Calculated properties

Within rev-vdW-DF2, orthorhombic SnSe (#62) is found to have a computed minimum direct band gap of 0.736 eV. Experimentally, it has a smallest direct gap of 1.2 eV (orthorhombic, 300 K).
Within GGA-PBE, the (100) facet of Cu$_{2}$Co (#139) (slab thickness = 6.1 Å) is found to have a magnetic moment per atom of 0.56 Bohr magnetons per atom.
Within GFN1-xTB (tight binding), neutral antisite Nb on the Mo sublattice (site 3 of 3) in Mo$_{3}$NbS$_{8}$ (#25) (24-atom host supercell) is found to have a DOS near E$_{F}$ (about ±0.4 eV) of 0.514 states/eV per atom.
Within r2SCAN+rVV10, Sn substituting for Sb (site 1 of 2) in GeSb2S4 (R3m) (1 in 8) (remark: doubtful: it includes the strain energy of another functional's geometry) is found to have a ΔE$_{sub}$ of -0.49 eV.
The (100) surface of RuNi3 (Pmmn) (4.1 Å film) was studied in optB88-vdW, where its DOS near E$_{F}$ (about ±0.2 eV) equals 1.790 states/eV per atom.
BPS4 (I-4) was studied in GGA-PBEsol, where its orientationally averaged effective hole mass (harmonic average) equals 0.540 m_e, its shear modulus (VRH average) equals 28.38 GPa, its VRH Young's modulus equals 68.60 GPa, its elastic modulus C$_{11}$ equals 78.58 GPa, its elastic modulus C$_{12}$ equals -2.59 GPa and its elastic modulus C$_{13}$ equals 36.28 GPa.
Au on the Ni site in Ni$_{2}$YB$_{2}$C (#139) (10% Au-doped) was studied in GGA-PBE, where its DOS near E$_{F}$ (about ±0.4 eV) equals 0.427 states/eV per atom.
Within LDA, AlInO$_{3}$ (#161) is found to have an orientationally averaged effective hole mass (harmonic average) of 2.764 m_e.
Within GGA-PBE, a neutral vacant P site in ordered GaP$_{0.25}$As$_{0.75}$ (#121) (32-atom host supercell) (remark: doubtful) is found to have a net spin magnetic moment per cell of 0.001 μB and a highest spin moment of any atom of 0.000 μB.
A neutral C interstitial defect in alpha-MoSi$_{2}$ (27-atom host supercell) was studied in GGA-PBEsol, where its DOS near E$_{F}$ (about ±0.4 eV) equals 0.179 states/eV per atom.
A neutral vacant C site in Cr$_{2}$Ti$_{4}$CN (#164) (32 atoms per supercell, pure elements as reference) was studied in GGA-PBE, where its formation enthalpy equals 1.79 eV.
C15 Rh$_{2}$Sr was studied in r²SCAN, where its unit-cell edge length a equals 7.703 angstrom. Experimentally, it has a = 7.706 Å (MgCu2 type, melted in iron crucible under helium).